Calculated properties

G0W0 from r2SCAN, with the vacuum from r2SCAN predicts that the (11-20) face of SrTh2(CN2)2N2 (R-3m, no. 166) has an IP (G0W0) of 3.81 eV and an electron affinity χ at the G_0W_0 level of 0.75 eV.

band alignment in G0W0 (on r2SCAN's bands) predicts that the (101) face of CaAlGeN3 (P21, no. 4) has an IP (G0W0) of 6.44 eV and an electron affinity χ at the G_0W_0 level of 1.37 eV.

band alignment in G0W0 (on r2SCAN's bands) gives the (11-4) face of Tl3Sc(AsO4)4 (C2/m, no. 12) an IP (G0W0) of 9.13 eV and an E_vac − E_CBM (G0W0, most stable face) of 5.93 eV.

band alignment in G0W0 (on r2SCAN's bands) predicts that the (001) face of Cs3Na2GeAs3 (C2/m, no. 12) has an IP (G0W0) of 2.55 eV and an E_vac − E_CBM (G0W0, most stable face) of 0.83 eV.

band alignment in G0W0 (on r2SCAN's bands) predicts that the (0001) face of HgP2 (P63/mmc, no. 194) (remark: from the mean of two faces 0.3 eV apart) has an IP (G0W0) of 5.45 eV and an E_vac − E_CBM (G0W0, most stable face) of 4.74 eV.

band alignment in G0W0 (on r2SCAN's bands) predicts that the (0001) surface of TlIn2Ga2O6(AsO4) (R-3) has an IP (G0W0) of 11.46 eV and an E_vac − E_CBM (G0W0, most stable face) of 8.60 eV.

band alignment in G0W0 (on r2SCAN's bands) predicts that the (001) face of KPtAsS2 (P21, no. 4) (against: InP) has an IP (G0W0) of 5.19 eV, an electron affinity χ at the G_0W_0 level of 2.43 eV, a G₀W₀ CBO vs. InP at the lowest-energy facet of 2.11 eV, a hole barrier height Φh from InP (G0W0, most stable facet) of -0.79 eV and a G0W0 limiting barrier height from InP of -0.79 eV.

G0W0 from r2SCAN, with the vacuum from r2SCAN gives the (100) face of SrBe2N2 (I4/mcm, no. 140) an IP (G0W0) of 4.47 eV and an electron affinity χ at the G_0W_0 level of 0.89 eV.

band alignment in G0W0 (on r2SCAN's bands) gives the (010) face of PtBr2F2 (Pmna, no. 53) an IP (G0W0) of 8.57 eV and an E_vac − E_CBM (G0W0, most stable face) of 6.70 eV.

G0W0 from r2SCAN, with the vacuum from r2SCAN predicts that the (101) face of Li6TeS2 (Immm, no. 71) has an IP (G0W0) of 5.55 eV and an electron affinity χ at the G_0W_0 level of 1.23 eV.

G0W0 from r2SCAN, with the vacuum from r2SCAN predicts that the (2-1-12) surface of Tm8C3S6 (P-31m) (against: TiO2) (remark: 4f levels left out) has an IP (G0W0) of 4.69 eV and an electron affinity χ at the G_0W_0 level of 3.80 eV.

band alignment in G0W0 (on r2SCAN's bands) gives the (100) face of CsNdTe2 (Fd-3m, no. 227) (remark: 4f levels left out) an IP (G0W0) of 5.30 eV and an E_vac − E_CBM (G0W0, most stable face) of 2.96 eV.

band alignment in G0W0 (on r2SCAN's bands) predicts that the (010) face of BiO(IO3) (bismuth oxyiodate) (Pca21, no. 29) has an IP (G0W0) of 7.17 eV and an E_vac − E_CBM (G0W0, most stable face) of 3.20 eV.

band alignment in G0W0 (on r2SCAN's bands) predicts that the (0001) face of InNbMoO7 (P-3, no. 147) has an IP (G0W0) of 10.63 eV and an E_vac − E_CBM (G0W0, most stable face) of 6.70 eV.

band alignment in G0W0 (on r2SCAN's bands) predicts that the (10-14) face of KLaTe2 (R-3m, no. 166) (remark: about 0.5 eV less on a face of like energy) has an IP (G0W0) of 5.66 eV and an E_vac − E_CBM (G0W0, most stable face) of 2.99 eV.

band alignment in G0W0 (on r2SCAN's bands) predicts that the (001) face of In5O5(OH)Cl4 (P21/m, no. 11) has an IP (G0W0) of 9.47 eV and an E_vac − E_CBM (G0W0, most stable face) of 6.85 eV.

G0W0 from r2SCAN, with the vacuum from r2SCAN predicts that the (010) face of RbInW2O8 (C2/c, no. 15) has an IP (G0W0) of 8.43 eV and an electron affinity χ at the G_0W_0 level of 3.25 eV.

band alignment in G0W0 (on r2SCAN's bands) predicts that the (101) surface of K7BaSbTe3 (Immm) has an IP (G0W0) of 3.48 eV.

band alignment in G0W0 (on r2SCAN's bands) predicts that the (001) face of KNaAl2Te2S2 (P-1, no. 2) has an IP (G0W0) of 6.50 eV, an electron affinity χ at the G_0W_0 level of 2.37 eV, a G₀W₀ band-edge margin for HER at pH 7 of 1.66 eV, a depth of the G₀W₀ valence band maximum below the water oxidation level at pH 7 of 1.25 eV and a limiting overpotential available for splitting neutral water at the most stable facet from one-shot GW of 1.25 eV.

band alignment in G0W0 (on r2SCAN's bands) predicts that the (11-3) surface of Bi2Sc3SbO12 (P2/c) (remark: about 0.6 eV less on a face of like energy) has an IP (G0W0) of 8.86 eV and an E_vac − E_CBM (G0W0, most stable face) of 5.67 eV.

band alignment in G0W0 (on r2SCAN's bands) predicts that the (10-1) face of Mg11CdZn12O24 (Pm, no. 6) has an IP (G0W0) of 8.09 eV and an E_vac − E_CBM (G0W0, most stable face) of 3.69 eV.

band alignment in G0W0 (on r2SCAN's bands) gives the (011) face of CsKSe2 (Pmmn, no. 59) (remark: about 0.4 eV more on a face of like energy) an IP (G0W0) of 5.01 eV and an E_vac − E_CBM (G0W0, most stable face) of 1.52 eV.

band alignment in G0W0 (on r2SCAN's bands) gives the (10-2) face of TlGa2(BO3)3 (C2/c, no. 15) an IP (G0W0) of 9.33 eV and an E_vac − E_CBM (G0W0, most stable face) of 4.33 eV.

band alignment in G0W0 (on r2SCAN's bands) predicts that the (001) surface of TiP2O7 (P-1) (remark: about 1.9 eV less on a face of like energy) has an IP (G0W0) of 11.35 eV and an E_vac − E_CBM (G0W0, most stable face) of 5.65 eV.